{"formula": "hexagonal Ca2 Ni6 P3", "sg": "P-62m, hexagonal", "xc": "r²SCAN", "ε1 at 633 nm": -4.4, "imaginary part of the dielectric constant at a wavelength of 633 nm": 20}
{"formula": "hexagonal As2 Dy2 Ni1", "sg": "P6_3/mmc, hexagonal", "xc": "r²SCAN", "ε1 at 633 nm": 8.0, "imaginary part of the dielectric constant at a wavelength of 633 nm": 9.8}
{"formula": "orthorhombic B4 Rh1 Tm1", "sg": "Pbam, orthorhombic", "xc": "r²SCAN", "ε1 at 633 nm": 9.8, "imaginary part of the dielectric constant at a wavelength of 633 nm": 13}
{"formula": "rhombohedral As3 S1 Sc8 Te4", "sg": "R-3m, rhombohedral", "xc": "r²SCAN", "ε1 at 633 nm": 4.3, "imaginary part of the dielectric constant at a wavelength of 633 nm": 8.4}
{"formula": "tetragonal Cu1 Mn1 S2", "sg": "P-4m2, tetragonal", "xc": "r²SCAN", "ε1 at 633 nm": 2.5, "imaginary part of the dielectric constant at a wavelength of 633 nm": 0.55}
{"formula": "Sc2PtGe2", "sg": "P4/mbm", "xc": "r²SCAN", "ε1 at 633 nm": 9.2, "imaginary part of the dielectric constant at a wavelength of 633 nm": 15}
{"formula": "monoclinic Cu2 Se5 Te2", "sg": "C2/m, monoclinic", "xc": "r²SCAN+rVV10", "ε1 at 633 nm": 3.6, "imaginary part of the dielectric constant at a wavelength of 633 nm": 25}
{"formula": "orthorhombic Cu3 Zn5", "sg": "Cmmm, orthorhombic", "xc": "r²SCAN", "ε1 at 633 nm": -1.3, "imaginary part of the dielectric constant at a wavelength of 633 nm": 6.1}
{"formula": "rhombohedral Au1 Ni3 Si6", "sg": "R-3m, rhombohedral", "xc": "r²SCAN", "ε1 at 633 nm": 6.9, "imaginary part of the dielectric constant at a wavelength of 633 nm": 20}
{"formula": "tetragonal Cu4 Ga1 Si3 Sr2", "sg": "P-4m2, tetragonal", "xc": "r²SCAN", "ε1 at 633 nm": -8.2, "imaginary part of the dielectric constant at a wavelength of 633 nm": 10}
{"formula": "rhombohedral Ag15 Ba2 Sn2", "sg": "R-3m, rhombohedral", "xc": "r²SCAN", "ε1 at 633 nm": -14, "imaginary part of the dielectric constant at a wavelength of 633 nm": 12}
{"formula": "tetragonal Cu1 Nb1 Pt5", "sg": "P4/mmm, tetragonal", "xc": "r²SCAN", "ε1 at 633 nm": 20, "imaginary part of the dielectric constant at a wavelength of 633 nm": 29}
{"formula": "trigonal C1 Ge2 N1 Ti4", "sg": "P-3m1, trigonal", "xc": "r²SCAN", "ε1 at 633 nm": 3.2, "imaginary part of the dielectric constant at a wavelength of 633 nm": 19}
{"formula": "Sc2CoIr3Si4", "sg": "P-4m2", "xc": "r²SCAN", "ε1 at 633 nm": -1.3, "imaginary part of the dielectric constant at a wavelength of 633 nm": 15}
{"formula": "Y4RuIr", "sg": "C2/c", "xc": "r²SCAN", "ε1 at 633 nm": 2.4, "imaginary part of the dielectric constant at a wavelength of 633 nm": 17}
{"formula": "orthorhombic Mg5 Pd2 Y1", "sg": "Immm, orthorhombic", "xc": "r²SCAN", "ε1 at 633 nm": -15, "imaginary part of the dielectric constant at a wavelength of 633 nm": 9.9}